With Boltzmann equation in r2SCAN, we obtain for V2CrMnSi (R3m) (temperature: 300) (remark: without scattering by spins) a mean lattice thermal conductivity in r2SCAN at 300 K of 65.7 W/(m K), a lattice thermal conductivity in its worst direction at 300 K by the Boltzmann equation in r2SCAN of 63.43 W/(m K) and a ratio of the best direction's lattice thermal conductivity to the worst's at 300 K by the Boltzmann equation in r2SCAN of 1.05.

With r²SCAN, we obtain for Ir3Si2 (R-3c, rhombohedral) a net moment of 0.00 μB per atom.

Calculations on AlCdGe3Si3AsS (R3m, rhombohedral) (temperature: 300) with r²SCAN yield a lattice thermal conductivity in its best direction at 300 K by the Boltzmann equation in r2SCAN of 25.26 W/(m K), a mean lattice thermal conductivity with one isotope of each element at 300 K by the Boltzmann equation in r2SCAN of 22.36 W/(m K), a share of the heat-carrying phonons' scattering that is by four-phonon collisions at 300 K by the Boltzmann equation in r2SCAN of 12.6 %, a free path beyond which half of the heat is carried at 300 K by the Boltzmann equation in r2SCAN of 74.2 nm, a lattice thermal conductivity along a at 300 K by the Boltzmann equation in r2SCAN of 25.26 W/(m K) and a lattice thermal conductivity along b at 300 K by the Boltzmann equation in r2SCAN of 25.26 W/(m K).

With AMSET without the carriers' screening of phonons (r2SCAN's bands fitted to HSE06's, with spin-orbit coupling), we obtain for Sn2As3P (Imm2) (temperature: 900, bands: hse06, carriers: holes, doping: 19) a rate at which polar phonons scatter holes in the pure crystal at 900 K of 35.3 per ps and a Seebeck coefficient with 10¹⁹ holes per cm³ at 900 K by AMSET of 478 μV/K.

With r²SCAN, we obtain for the AuSi2As2P(110) surface (Cmc21, orthorhombic) a surface energy of 0.47 J/m².

Calculations on Sr8Bi4OF2 (I4/mmm) with r2SCAN+rVV10 yield a net moment of 0.00 μB per atom.

With r2SCANh, we obtain for GaLuRbCsO4 (Pca21, orthorhombic) a calculated least direct gap of 4.78 eV, a density of 5.70 g/cm³ and an energy above competing phases of 45 meV/atom.

With HSE06 with spin-orbit coupling where it matters, averaged at 300 K, over all directions, we obtain for ZnLi2Te2 (Fdd2, orthorhombic) (carriers: both) a mean hole mass in HSE06 of 0.63 mₑ.

With r²SCAN, we obtain for InMg2B2 (R-3m, rhombohedral) (spin-orbit: if heavy) a phonon-limited resistivity at 300 K along the best direction of 6.92 μΩ cm, a ratio of the highest to the lowest resistivity by direction of 3.07, a phonon-limited resistivity at 77 K by Ziman's formula in r2SCAN, with any correction for spin-orbit coupling of 1.56 μΩ cm, a rise of the phonon-limited resistivity with temperature at 300 K in r2SCAN, with any correction for spin-orbit coupling of 0.392 % per K, a Drude lifetime of the electrons at 300 K in r2SCAN, with any correction for spin-orbit coupling of 11.2 fs and a plasma energy in r2SCAN, with any correction for spin-orbit coupling of 7.01 eV.

With r²SCAN, we obtain for CuSc2N (P4/nmm, tetragonal) a calculated band gap of 0.00 eV.

Calculations on the barium orthotellurate(001) surface (P21/c, monoclinic) with r²SCAN yield a surface energy of 0.82 J/m².

Calculations on the PdFe2(105) surface (I4/mmm, tetragonal) with r²SCAN yield a surface energy of 1.95 J/m².